Computed values

* reaction CN* → C* + N* on Si-terminated IrSi(011) (axes b < a < c): optB88-vdW//rev-vdW-DF2 (remark: not checked against measurements) ΔE of reaction with adsorbates at infinite separation 2.19 eV